DFT results

[r²SCAN] Ge, Al at a substitutional site (Al_Ge), at the measured lattice, charge -1, atom: Ge with 1 Al at 2.44 Å and 3 Ge at 2.44 Å, 2.4 Å from the defect: net Bader charge on Ge in the ground state = -0.47 e, change in Ge Bader charge relative to the perfect crystal = -0.47 e